* zinc-blende HgTe: PBEsol bulk modulus B0 43 GPa [lab value: bulk modulus 47.59 GPa]